{"compound": "a-Al2O3 slab with 7.2 surface OH per nm²", "system": "reaction Si3H8 → SiH(SiH3)2* + H* (with one of the surface's OH pulled off it and onto the Si in the product's settled form, so that the unit has no bond to the surface), 1.11 nm² cell, gas at 10 Pa", "method": "transition-state theory on optB88-vdW//r2SCAN+rVV10", "remark": "r2SCAN+rVV10 missed its lab check on sticking probabilities; a higher saddle may lie on the way; includes a surface proton's move; one patch of a glass that a learned potential made; the slab has a lower form; with estimated vibrations", "log10 of the surface reaction rate constant relative to the adsorbed state, k in s⁻¹, T = 250 °C": -3.5}
{"compound": "bare (111) face of copper", "system": "reaction SiH(NMe2)3 → Si(NMe2)3* + H* (SiH(NMe2)3 = tris(dimethylamino)silane) at a full inhibitor layer of butanethiol (bound by BuSH → C4H9S* + ½ H2; 6.1 per nm²), less one molecule per cell,, 1.48 nm² cell, gas at 10 Pa", "method": "transition-state theory on r2SCAN+rVV10", "remark": "not checked against measurements; a surface atom is drawn up, over an unknown barrier; from a constrained structure, not a true saddle; with estimated vibrations", "Arrhenius Ea of the reaction from the adsorbed state at 250 °C [eV]": 3.28, "log10 of the pre-exponential factor for the reaction from the adsorbed state in s⁻¹ at 250 °C": 12.1, "log10 of the surface reaction rate constant relative to the adsorbed state, k in s⁻¹, T = 250 °C": -19.5, "log10 of the probability of reaction per gas-surface collision at 250 °C": -34.1}